Simulation summary

- Pt(MeCp)Me3 adsorbed on bare RuAl(110), undissociated, 1.00 molecules/nm²: r2SCAN+rVV10 (remark: partly dissociated, with a bond stretched by over 18%; at best metastable, as a reacted form is lower in r2SCAN+rVV10) largest Δr(C–C) upon adsorption 0.118 Å